DFT results

an O vacancy near the interface of SiO2 on the polar faces of 4H-SiC (model 3) (2.3 Å into the amorphous SiO2 from interface 2, the C face, (000-1), of 4H-SiC against SiO2, at a site bonded to 2 Si) was studied in TASK (remark: one site in one model; one charge is only metastable; the same calculation in HSE06 missed its lab check), where its +2/+1 trap level above the valence band edge of 4H-SiC equals -0.19 eV, its +2/0 trap level above the valence band edge of 4H-SiC equals -0.69 eV and its +1/0 trap level above the valence band edge of 4H-SiC equals -1.20 eV.